tetragonal HfO2 (P4_2/nmc, No. 137), lanthanum at the hafnium position (LaHf); DFT (r2SCAN); off-center displacement of La (charge state +1) 0.09 Å